Cl8 Pb3 V1 [C222]
functional: r2SCAN+U+rVV10
electron density of states mass: 0.52 m_e
effective density of conduction states at 300 K: 9.4e+18 per cm³
distance to the next conduction band of its spin: 0.20 eV
distance to the conduction bottom of the other spin: 0.02 eV
hole mass: 3.3 m_e
hole density of states mass: 2.6 m_e

In5 Mg4 [I4/mmm]
functional: r²SCAN
field gradient Vzz (Mg): -0.13 ×10²¹ V/m²
field gradient's asymmetry (Mg): 0.07
quadrupole coupling size (Mg): 0.618 MHz
highest NQR line (Mg): 0.185 MHz

Au6 Mn1 Pd2 [C2/m]
functional: r²SCAN
nearest neighbours (Mn–Au): 2.80 Å
nearest neighbours (Pd–Au): 2.81 Å
nearest neighbours (Au–Au): 2.85 Å

Ca1 Fe4 O12 Sr3 [Amm2]
functional: r2SCAN+U
volume: 11.3 Å³/atom